First-principles data

tetragonal MgAu$_2$SnS$_4$ (I$\bar{4}$2m, tetragonal); PBE with spin-orbit coupling; GGA-PBE inversion energy Δ$_{inv}$ (negative for inverted band order): -0.46 eV